Calculated properties

PBE gives a neutral Ca_Ni center in cubic Laves phase Ni2Ca (24-atom cell) a density of states within about 0.4 eV of the Fermi energy of 0.712 states/eV per atom.

PBEsol gives A15 Nb3Sn in Pm-3n (remark: doubtful: the average over energy may be far from the value at the Fermi level itself, and can even change the other way) a density of states within about 0.4 eV of the Fermi energy of 1.168 states/eV per atom.

r2SCAN gives a Zr_Sr center in cubic CdSr in Pm-3m, #221 (12.5% Zr) a density of states within about 0.4 eV of the Fermi energy of 0.649 states/eV per atom.

PW91 gives a Mg_Cu center in stannite SnMnCu2S4 (25% Mg) a density of states within about 0.4 eV of the Fermi energy of 0.202 states/eV per atom, a spin polarization around the Fermi energy of -30.67 %, a net spin magnetic moment per cell of 9.061 μ_B and a largest local magnetic moment (spin contribution) of 4.153 μ_B.